orthorhombic Ag<sub>2</sub>PbS<sub>2</sub>Te [Imm2] by PET-OMat-S (machine-learned potential) => minimum optical phonon frequency ω<sub>min</sub> at the Γ point (imaginary modes negative) 29.98 cm⁻¹
monoclinic Nb<sub>3</sub>Mo<sub>2</sub>WB<sub>6</sub> [C2] by DFT (PBEsol) (remark: without LO-TO splitting) => highest-frequency Γ mode without LO–TO splitting 691 cm⁻¹